DFT results

Crystal, Space group, System, Theory, Remark, Lattice thermal conductivity κ_L at 200 K [W/(m K)], Lattice thermal conductivity κ_L at 400 K [W/(m K)], Lattice thermal conductivity κ_L at 600 K [W/(m K)]
cubic indium oxide, -, "manganese atom occupying an indium lattice site (Mn_In), C2-symmetric In site, charge +2, 2 unpaired electrons, free-carrier scattering excluded, 1×10²⁰ defects cm⁻³", r2SCAN + T-matrix and Boltzmann transport, this method missed its lab check on dopants that give free carriers; the defect's scattering is probably a little low; leaves out scattering by the defect's spin or reorientation; sensitive to a small gap between the defect's levels, 18.9, 8.77, 5.96
wurtzite ZnO, P63mc, "Au on Zn's site, charge +1, Au relaxed off the site, no free-carrier scattering, 1e20 defects/cm³, averaged over directions", HSE06 (partly with r2SCAN force constants) + T-matrix and Boltzmann transport, the same calculation in r2SCAN missed its lab check on dopants that give free carriers; the defect's scattering is probably a little low, 39.4, 21.7, 14.9
beta-gallium oxide, -, "silicon atom occupying an oxygen lattice site (Si_O), threefold-coordinated O site with two tetrahedral Ga neighbors, neutral charge state, Si relaxed off-center, defect concentration 1×10²⁰ cm⁻³, directionally averaged", PBEsol (partly with r2SCAN force constants) + T-matrix and Boltzmann transport, the same calculation in r2SCAN missed its lab check, 19.5, 10.1, 6.91
alpha-alumina, "R3̄c, no. 167", "iron at an interstitial site (Feᵢ), charge state 0, 2 unpaired spins, defect concentration 1e20 cm⁻³, isotropic average", HSE06 (partly with r2SCAN force constants) + T-matrix and Boltzmann transport, the same calculation in r2SCAN missed its lab check; leaves out scattering by the defect's spin or reorientation; may not be converged in the phonon mesh, 39.0, 19.5, 13.6